Simulation summary

AlGa5InSb7 (space group Cm) by v2-sregTM → calculated widest DOS gap near the Fermi level EF 0.409 eV, calculated occupied-unoccupied gap 0.409 eV
CoV5 (space group Cmmm) by MEAM (force field) → softest optical mode frequency at q = 0 (negative if unstable) 118.0 cm-1
PdNa2H4 (space group I4/mmm), iron on the palladium site (Fe_Pd), 1 in 4 by r2SCAN → unit-cell parameter a 5.290 Å, average distance from the dopant site to its 4 nearest neighbors 1.608 Å
Bi2AuCa (space group I4/mmm) by N12 → N(E) within ~0.2 eV of EF 0.534 states/eV per atom
Al3Ga7 (space group P-1), lithium on the gallium site (Li_Ga) (site 4 of 4), 1 in 28 by PBEsol (remark: doubtful: the cells may differ in a second way, such as a distortion that only some of them made, so their differences needn't come from the stated change) → substitutional energy -0.61 eV
Zn2Mg2SrO5 (space group C2/m) by HSE06 → calculated band gap Eg 3.67 eV
Al5P4Sb (space group I-4), (100) surface, 8.8 Å film by HSE06 → average nearest-neighbor distance 2.379 Å, slab thickness between the outermost nuclei 7.354 Å, smallest interatomic separation 2.280 Å
V3Pd5 (space group Cmmm), Ti substituting for V (next to 8 Pd and 4 V), 1 in 12 by HSE06 (remark: doubtful: it includes the strain energy of another functional's geometry) → substitutional energy -0.52 eV
Ag2GeSTe2 (space group Cmc21) by LDA (remark: doubtful: it includes the strain energy of another functional's geometry) → E_form -0.04 eV/atom
Sn4AgAuNi2 (space group C2/m), neutral gold on the nickel site (Au_Ni), 32-atom cell, from the pure elements by HSE06 (remark: doubtful: it includes the strain energy of another functional's geometry) → formation enthalpy 0.46 eV
HfSnK2Se4 (space group P2/m), antimony on the tin site (Sb_Sn), 1 in 4 by r2SCAN → substitutional energy 1.03 eV
double perovskite PtZnLa2O6, sulfur on the oxygen site (S_O) (site 3 of 3), 1 in 24 by MACE-MPA-0 (machine-learned potential) → substitutional energy 2.87 eV
Ti2WSiC4 (space group Pm), neutral interstitial silicon (Si_i), 32-atom cell, from the pure elements by r²SCAN+SOC (remark: doubtful: it includes the strain energy of another functional's geometry) → formation enthalpy 1.53 eV
Ni4Fe (space group I4/m) by r2SCAN → atomic volume 10.8 Å³/atom
HfGe2 (space group C2/c), silicon on the germanium site (Si_Ge) (8-fold site), 1 in 20 by r2SCAN → substitutional energy -0.07 eV
(100) Ti3WC4 surface (space group I4/mmm), 10.7 Å film by PBEsol → specific surface energy 1.74 J m-2
(101) PdCo2Ti2 surface (space group P4/mbm), 9.3 Å film by MS-B86bl → calculated band gap Eg 0.00 eV
Zr3S2Se4 (space group C2/m), sheet, 1 layer by rVV10 → calculated min. direct gap 0.743 eV
Ti2RuNiGe2 (space group Pmn21), Si substituting for Ge (next to 1 Ni, 3 Ru and 5 Ti), 1 in 8 by r2SCAN → N(E) within ~0.4 eV of EF 0.630 states/eV per atom
(010) Pt2GeBi surface (space group Pbcm), 3.6 Å film by r2SCAN → work function 4.71 eV
Cd2Rb2OSe2 (space group C2/m) by PBEsol → atomic volume 26.5 Å³/atom
CaCrF6 (space group R-3), neutral F vacancy, 32-atom cell by r2SCAN → calculated widest DOS gap near the Fermi level EF 1.590 eV, calculated occupied-unoccupied gap 0.036 eV
Rh3ScSi7 (space group R-3c), lead on the silicon site (Pb_Si) (9-fold site), 1 in 28 by r2SCAN → unit-cell parameter a 7.595 Å, length of lattice vector c 19.68 Å, average distance from the dopant site to its 9 nearest neighbors 2.755 Å, relative change in volume per atom 2.080 %
(101) AlTi5Sb2 surface (space group I4/mcm), 11.5 Å film by BEEF-vdW → work function 4.03 eV